Computed values

VASP (PBE, rigid bands) predicts that CN|Ge3|H at +1% strain with 6×10¹² electrons per cm² has a ΔEg (Stark) of 8 meV, a gate electrode voltage of -3.03 V and a capacitance-equivalent SiO₂ thickness of 2.24 nm.

r²SCAN predicts that H|Ge1Si1|H at +0.4% strain with 16.5×10¹² holes per cm² has a ΔEg (Stark) of 20 meV.

Our DFT code (LDA, charged gate) predicts that the H/Ge₂/CH3 slab with −2.5% strain and electron doping of 22×10¹² cm⁻² has a ΔEg (Stark) of -14 meV, a gate electrode voltage of 2.93 V and a capacitance-equivalent SiO₂ thickness of 1.75 nm.